Compound  Space group  Case  Method  Theoretical band gap [eV]
Co3Ni4Cu intermetallic  P4mm, #99  -  DFT (PBE)  0.00
yttrium scandium indium nitride Y3Sc2In3N8  Cm, #8  (010) in-plane biaxial strain of +3%  PBE0  2.58